First-principles data

| formula | symmetry | case | theory | remark | result |
|---|---|---|---|---|---|
| MoRuN2 | P63/mmc | neutral Mo vacancy, 32-atom cell, from the pure elements | r²SCAN | - | formation energy E_f 0.67 eV |
| O4RuW | Cmmm | - | PBE | - | DOS near EF (about ±0.2 eV) 0.466 states/eV per atom; arithmetic mean of the Voigt and Reuss shear moduli 109.5 GPa; polycrystalline Young's modulus (Hill) 286.4 GPa |
| Nb2P3Ta | Fdd2 | - | PBE | - | formation energy per atom -1.02 eV per atom |
| ordered GeTe0.5Se0.5 | - | freestanding sheet | PW91 | doubtful: it includes the strain energy of another functional's geometry | formation energy per atom -0.11 eV per atom |